Calculated properties

Crystal & Symmetry & System & Theory & Remark & Result \\
\hline
MgAgCl3 & R-3 & neutral Cl vacancy, 40-atom cell, from the pure elements & DFT (r2SCAN) & - & formation energy 3.65 eV \\
ZrRuAu$_2$ & P4/mmm & neutral Ru-site vacancy (VRu), 32-atom supercell & MVS & doubtful & density of states within about 0.4 eV of the Fermi level 0.486 states/eV per atom \\
SrAg2Te2 & C2/c & - & SevenNet-0 (machine-learned potential) & without LO-TO splitting & highest zone-center phonon frequency 159 cm-1 \\
CsTiTe$_2$ & C2/c & - & PBE0 & - & shear modulus (Hill average) 5.56 GPa; Young's modulus (Hill average) 14.27 GPa; largest spin moment on one atom 0.999 μB; Poisson's ratio (Hill average) 0.283; longitudinal speed of sound in a polycrystal 2.095 km/s; transverse speed of sound in a polycrystal 1.152 km/s \\